First-principles data

amorphous In-Zn oxide (In:Zn = 1:1), In atom (bonded to 5 O at 2.09 to 2.16 Å), defect-free, quenched sample 3
functional: LAK on r²SCAN geometries
remark: such values missed their lab check, which had only other elements; a learned potential made the glass
¹¹⁵In quadrupolar coupling constant C_Q: 285 MHz

In-Ga-Zn oxide (amorphous, 5:1:3 metal atomic ratio), In atom (bonded to 5 O at 2.10 to 2.17 Å), defect-free, quenched sample 2
functional: r2SCAN
remark: such values missed their lab check, which had only other elements; a learned potential made the glass
¹¹⁵In quadrupolar coupling constant C_Q: 276 MHz
η$_{Q}$: 0.28

amorphous In-Ga-Zn oxide (In:Ga:Zn = 2:1:2), In atom (bonded to 5 O; to 6 O without the defect; 3.62 Å from the defect) at an O vacancy holding one H (charge -1; as H on metal; the missing O was bonded to 2 In and 2 Zn; nearest metals In at 2.2 Å, In at 2.2 Å, Zn at 2.5 Å, Zn at 2.9 Å and Zn at 3.0 Å)
functional: r2SCAN
remark: such values missed their lab check, which had only other elements; a learned potential made the glass; it may ionize in a larger cell; metals trap two of the electrons, and in HSE06 such forms are almost never as stable as charge +1; includes a lasting rearrangement of the glass; the sign means little, as η is near 1
¹¹⁵In quadrupolar coupling constant C_Q: 311 MHz
η$_{Q}$: 0.92

low-density a-InGaZnO$_{4}$ model with ρ = 5.24 g·cm⁻³, In atom (bonded to 5 O; 3.43 Å from the defect) at an O vacancy holding one H (charge -1; as H on metal; the missing O was bonded to 2 In and 1 Zn; nearest metals In at 1.6 Å, In at 1.8 Å, Zn at 2.2 Å, Zn at 2.6 Å and In at 3.4 Å)
functional: HSE06 on r²SCAN geometries
remark: such values missed their lab check, which had only other elements; a learned potential made the glass; metals trap two of the electrons, and in HSE06 such forms are almost never as stable as charge +1
¹¹⁵In quadrupolar coupling constant C_Q: 110 MHz

In-Ga-Zn oxide (amorphous, 10:1:1 metal atomic ratio), In atom (bonded to 5 O; 3.22 Å from the defect) at an O vacancy (charge 0; the missing O was bonded to 2 In and 1 Ga; nearest metals Ga at 1.8 Å, In at 2.1 Å, In at 2.6 Å, In at 3.1 Å and In at 3.2 Å)
functional: HSE06 on r²SCAN geometries
remark: such values missed their lab check, which had only other elements; a learned potential made the glass; it may ionize in a larger cell
¹¹⁵In quadrupolar coupling constant C_Q: -319 MHz

amorphous form of In$_{2}$O$_{3}$, In atom (bonded to 6 O; 3.95 Å from the defect) at an O vacancy holding one H (charge -1; as H on metal; the missing O was bonded to 3 In; nearest metals In at 1.4 Å, In at 1.9 Å, In at 2.3 Å, In at 3.1 Å and In at 3.8 Å)
functional: r2SCAN
remark: such values missed their lab check, which had only other elements; a learned potential made the glass; metals trap two of the electrons, and in HSE06 such forms are almost never as stable as charge +1
¹¹⁵In quadrupolar coupling constant C_Q: 22 MHz
η$_{Q}$: 0.41

In-Ga-Zn oxide (amorphous, 2:1:1 metal atomic ratio), In atom (bonded to 6 O; 3.64 Å from the defect) at an O vacancy holding one H (charge -1; as H on metal; the missing O was bonded to 1 In and 2 Ga; nearest metals Ga at 1.8 Å, In at 2.1 Å, Ga at 2.7 Å, In at 3.2 Å and Zn at 3.3 Å)
functional: LAK on r²SCAN geometries
remark: such values missed their lab check, which had only other elements; a learned potential made the glass; it may ionize in a larger cell; metals trap two of the electrons, and in HSE06 such forms are almost never as stable as charge +1; includes a lasting rearrangement of the glass
¹¹⁵In quadrupolar coupling constant C_Q: 79 MHz

In-Ga-Zn oxide (amorphous, 3:1:2 metal atomic ratio), In atom (bonded to 5 O; 3.85 Å from the defect) at interstitial H (charge -1; as H on metal; nearest metals Zn at 1.7 Å, In at 1.9 Å, In at 2.8 Å, Zn at 3.0 Å and Zn at 3.2 Å)
functional: HSE06 on r²SCAN geometries
remark: such values missed their lab check, which had only other elements; a learned potential made the glass; usually not the lowest form at this charge; includes a lasting rearrangement of the glass
¹¹⁵In quadrupolar coupling constant C_Q: 144 MHz

a-InGaO (In:Ga = 3:1), In atom (bonded to 5 O; 3.94 Å from the defect) at interstitial H (charge +1; as a hydroxyl; nearest metals In at 2.6 Å, In at 2.7 Å, In at 2.8 Å, Ga at 2.9 Å and In at 3.5 Å)
functional: HSE06 on r²SCAN geometries
remark: such values missed their lab check, which had only other elements; a learned potential made the glass
¹¹⁵In quadrupolar coupling constant C_Q: -163 MHz

amorphous In-Zn oxide (In:Zn = 1:2), In atom (with a share of the trapped electrons; neighbours O at 2.09, 2.10, 2.17, 2.21 and 2.63 Å; nearest metal In at 2.96 Å; 2.31 Å from the defect) at an O vacancy holding one H (charge -1; as H on metal; the missing O was bonded to 4 In; nearest metals In at 1.9 Å, In at 2.2 Å, In at 2.3 Å, In at 2.7 Å and Zn at 2.9 Å)
functional: r2SCAN
remark: such values missed their lab check, which had only other elements; a learned potential made the glass; it may ionize in a larger cell; metals trap two of the electrons, and in HSE06 such forms are almost never as stable as charge +1; the sign means little, as η is near 1
¹¹⁵In quadrupolar coupling constant C_Q: -264 MHz
η$_{Q}$: 0.87

In-Ga-Zn oxide (amorphous, 4:1:1 metal atomic ratio), In atom (bonded to 5 O; 3.06 Å from the defect) at an O vacancy holding two H (charge +2; as one H on metal and a hydroxyl; the missing O was bonded to 3 In and 1 Ga; nearest metals In at 2.2 Å, In at 2.2 Å, In at 2.3 Å, Ga at 2.4 Å and In at 3.1 Å)
functional: HSE06 on r²SCAN geometries
remark: such values missed their lab check, which had only other elements; a learned potential made the glass
¹¹⁵In quadrupolar coupling constant C_Q: 164 MHz

a-InGaO (In:Ga = 1:2), In atom (bonded to 5 O; 2.75 Å from the defect) at interstitial H (charge -1; as H on metal; nearest metals Ga at 1.5 Å, Ga at 2.1 Å, In at 2.8 Å, Ga at 2.8 Å and In at 2.9 Å)
functional: LAK on r²SCAN geometries
remark: such values missed their lab check, which had only other elements; a learned potential made the glass; usually not the lowest form at this charge
¹¹⁵In quadrupolar coupling constant C_Q: -134 MHz